Simulation summary

Q: What does DFT (r2SCAN) give for I-substituted ZnO (P63mc, O-site dopant fraction 6.25%, dopant concentration 2.6×10²¹ cm⁻³) (periodic array of neutral dopants, at the undoped r2SCAN lattice) (remark: not checked against measurements)?
A: The spin-orbit-induced change in the band-filling energy EF − Ec of the undoped host at equivalent rigid-band electron doping is 0.000 eV.

Task: estimate the r2SCAN+rVV10 on rescaled rev-vdW-DF2 geometries result for outward diffusive transport of O at the mixed Al–Ir termination of IrAl(110) (2.0 O atoms/nm², from its most stable site up to 2.15 Å deep to that on the surface) (remark: not checked against measurements).
Answer: overall energy barrier without zero-point correction 0.13 eV